Crystal	Space group	System	Functional	Remark	Result	expt.
cubic Mn	Im-3m	-	DFT (PBE)	-	D(E) averaged from about 0.2 eV below to about 0.2 eV above EF 2.048 states/eV per atom; Fermi-surface average of vF 2.636 10⁵ m/s; spin polarization near the Fermi level 51.38 %; highest spin magnetic moment among all atomic sites 0.790 μB	Mn (α-Mn, I-43m): ordered moment = 1.78 μB (for Mn, second of four inequivalent Mn sites)
GeSi5C2	R3m	+1% biaxial strain in the (0001) plane	GFN1-xTB (tight binding)	doubtful: it relaxed to a cell whose proportions differ from the given one's by over 8%	D(E) averaged from about 0.2 eV below to about 0.2 eV above EF 0.056 states/eV per atom; E_strain 1.687 meV per atom; direction-averaged in-plane stress σip (positive for tension) 1.882 GPa	-